DFT results

compound & space group & system & theory & E$_{f}$ [eV/atom] & measured \\
\hline
Ca15 In8 Ir16 & Pmm2 & spin polarization neglected & DFT-r2SCAN & -0.47 & - \\
Cu1 Li1 P4 Rb4 Sc2 & I222 & - & r²SCAN+rVV10 & -0.82 & - \\
V4W3MoO22 & P1 & - & r²SCAN+rVV10 & -2.36 & - \\
PbO & P4/nmm & - & DFT-HSE06 & -1.05 & formation enthalpy -219 kJ/mol (litharge, 298 K) \\
Zr2N2Po & P21/m & - & DFT-r2SCAN & -1.55 & - \\
CsSn7Se12S2 & P-3 & - & r²SCAN+rVV10 & -0.51 & - \\
O4 Pa1 Y1 & C2/m & - & HSEsol & -3.98 & - \\
Ag1 Mg1 Na1 O4 Sn1 & P2$_{1}$/c & - & r²SCAN+rVV10 & -1.91 & - \\
Mo1 O2 & Pbcn & - & DFT-r2SCAN & -2.06 & Mo1 O2 (P21/c): formation enthalpy -2.03 eV/atom (298 K) \\
Ge1 Si9 & I-4 & - & DFT-HSE06 & 0.01 & - \\
Mg1 Se1 & P6$_{3}$/mmc & - & DFT-r2SCAN & -1.46 & Mg1 Se1 (rocksalt, Fm-3m): formation enthalpy -272.3 kJ/mol (298 K) \\
YCuS2 & C2/m & - & r²SCAN+rVV10 & -1.58 & - \\